Crystal & Space group & Case & Functional & Remark & Result \\
\hline
amorphous SiO₂ with 4.1×10¹⁴ OH/cm² & - & reaction OH* + HexSH → C6H13S* + H2O (HexSH = hexanethiol), slab cell with a surface area of 1.45 nm² & r2SCAN+rVV10 & one patch of a glass that a learned potential made; the slab has a lower form & newly formed Si-S bond length in the product 2.09 Å \\
O interstitial in low-density amorphous InGaZnO₄ (5.53 g/cm³) & - & charge 0, as a peroxide ion, with O bonded to Zn at 1.89 Å, In at 2.10 Å, and O bonded to Ga at 1.88 Å, Zn at 2.13 Å & r²SCAN & a learned potential made the glass & O–O bond length 1.466 Å; harmonic frequency of the defect's highest localized mode with the host clamped 929 cm^-1; mean Bader charge on those oxygen atoms -0.70 e \\
diamond cubic Si & Fd-3m & interstitial W, charge +1, spin 1/2, about C3v symmetry, nucleus: W with 10 Si at 2.43 to 2.79 Å, part of the defect and with the most spin & HSE06 & transition-metal guests' couplings missed their lab check; sensitive to the k-mesh; much of the isotropic part may be the PAW potential's error; the PAW potential made test molecules' isotropic parts too large; rough, as it's sensitive to the k-mesh; the orbital term is left out, and may be large; the isotropic part lacks core polarization; in a test radical the isotropic part was over 25% off the all-electron value & ¹⁸³W hyperfine tensor principal value of smallest magnitude -21.5 MHz; intermediate-magnitude principal value of A(¹⁸³W) -50.3 MHz; largest-magnitude ¹⁸³W HFC principal component -50.3 MHz \\
the reaction Ru(cyclo[C(CHCH3)CHCHCHCH])* → Ru* + cyclo[C(CHCH3)CHCHCHCH]* on Ru(0001) & - & - & r2SCAN+rVV10//rev-vdW-DF2 & the same calculation in rev-vdW-DF2 missed its lab check; the barrier may be too low, as DFT didn't follow the whole path & activation energy (Ea) relative to the adsorbed reactant state 0.44 eV \\